DFT results

At the hybrid DFT (HSE06) level, a single oxygen vacancy near the interface between (100)-oriented orthorhombic Hf₀.₅Zr₀.₅O₂ and the amorphous Al₂O₃ beneath it (0.0 Å from interface 1 in a-Al₂O₃, coordinated by 2 Al, 1 Hf and 1 Zr) (remark: one site in one model; this method missed its lab check) shows an isotropic Hf-177 hyperfine coupling of the atom with the most spin (charge state +1) of 199.5 MHz.
At the hybrid DFT (HSE06) level, an O vacancy near the interface of monoclinic HfO2(001) on amorphous SiO2 (0.7 Å into the monoclinic HfO2 from interface 1, at a site bonded to 2 Hf) (remark: one site in one model; this method missed its lab check) shows an isotropic Hf-177 hyperfine coupling of the atom with the most spin (charge state +1) of 333.8 MHz.
At the hybrid DFT (HSE06) level, an O vacancy near the interface of HfO₂/SiO₂ on the (001) surface of Si (amorphous HfO₂ side of the first SiO₂/HfO₂ boundary, interface 2, depth 1.6 Å, site coordinated to 3 Hf) (remark: one site in one model; this method missed its lab check) shows an isotropic Hf-177 hyperfine coupling of the atom with the most spin (charge state -1) of 12.8 MHz.
According to hybrid DFT (HSE06), O vacancy near the amorphous HfO₂/amorphous Al₂O₃ interface (5.2 Å from interface 2 in a-HfO₂, coordinated by 4 Hf) (remark: one site in one model; this method missed its lab check) has an isotropic Hf-177 hyperfine coupling of the atom with the most spin (charge state -2) of 89.9 MHz.